Calculated properties

rhombohedral AgPdPtB (space group No. 160), (11-20) slab, 4.6 Å film
functional: DFT-HSE06
DOS near E<sub>F</sub> (about ±0.2 eV): 0.312 states/eV per atom

tetragonal Al<sub>4</sub>Ni (space group No. 139)
functional: DFT-HSE06
DOS near E<sub>F</sub> (about ±0.2 eV): 0.283 states/eV per atom

tetragonal Ag<sub>2</sub>Gd (space group No. 139), (110) slab, 13.0 Å film
functional: DFT-r2SCAN
DOS near E<sub>F</sub> (about ±0.2 eV): 0.525 states/eV per atom
degree of spin polarisation around E<sub>F</sub>: 4.05 %
largest atomic spin magnetic moment: 7.294 μB

body-centered cubic vanadium, (001) slab, 7.4 Å film
functional: r2SCAN+rVV10
remark: doubtful: a missing or small moment may come from starting with too little spin, or none
DOS near E<sub>F</sub> (about ±0.2 eV): 0.986 states/eV per atom